Compound & System & Theory & Result \\
\hline
bare Ru(0001) surface & tetrakis(dimethylamido)titanium adsorbed on a full inhibitor layer of acetylacetone (enol) (bound by Hacac → C5H7O2* + ½ H2; 2.5 per nm²), less one molecule per cell,, 1.57 nm² supercell & r²SCAN+rVV10 & closest H···Ru contact, H of the molecule to Ru of the surface 2.37 Å; vertical distance of the precursor's Ti above the undisturbed layer's highest heavy atom 2.6 Å; Bader net charge of the adsorbate 0.02 e \\
parkerite-type Bi₂Ni₃S₂ & r²SCAN geometry, cell setting with c < b < a & DFT-r2SCAN & Fermi velocity averaged over the Fermi surface 6.20 ×10⁵ m/s \\